DFT results

* an O vacancy near the interface of SiO2 on Si3N4 (model 2), 4.2 Å into the amorphous SiO2 from interface 1, at a site bonded to 2 Si: TASK (remark: one site in one model; one charge is only metastable; the same calculation in HSE06 missed its lab check) transition level above valence band of amorphous Si3N4 (+2/0) -1.19 eV, transition level above valence band of amorphous Si3N4 (+1/0) -2.98 eV